Simulation summary

[r2SCAN meta-GGA] Au₄Ag₃ [Immm, #71]: cell volume per atom = 17.4 Å^3/atom
[HSE06 hybrid DFT] Ta₇Ni [Im-3m, #229], +1.5% biaxial strain parallel to (110): cell volume per atom = 17.3 Å^3/atom